Computed values

Crystal  Symmetry  System  Theory  Lowest q = 0 optical phonon frequency ν_opt (minus sign if imaginary) [cm-1]
ordered GaTe₀.₅Se₀.₅  P-6m2, hexagonal  +2.4% equibiaxial strain in (0001)  PET-OMat-S+D3(BJ) (machine-learned potential)  19.82
Hg₂CdSeTe₂  P3m1, trigonal  under +1.8% shear between [1-100] and [11-20]  Stillinger-Weber (force field)  34.19
Pb2ZrHfO6  I4mm  -  SevenNet-l3i5 (machine-learned potential)  -50.47
ZrNbN2  P4/mmm  -  DFT-PBE  151.4
Cu2STe  P3m1  -  PET-OMAD-S (machine-learned potential)  29.93
CuAu-type BiNa  -  -  revPBE  94.49
Ge3Si  P-4m2  +2% uniaxial strain along [001]  rev-vdW-DF2  83.58
indium monotelluride (InTe)  P-6m2, hexagonal  +0.75% equibiaxial strain in (0001)  PET-OMat-S+D3(BJ) (machine-learned potential)  18.94
TiMg₂GeS₆  R3, rhombohedral  -  MACE-MPA-0 (machine-learned potential)  69.91
ScAlN2  P4/mmm  -  rSCAN  158.8
ordered InSb₀.₂₅As₀.₇₅  P-43m, cubic  +3% equibiaxial strain in (001)  MACE-MPA-0 (machine-learned potential)  49.05
ordered Mg₀.₅Zn₀.₅Se  P6₃mc, hexagonal  +1.2% equibiaxial strain in (0001)  DFT-PBE  34.01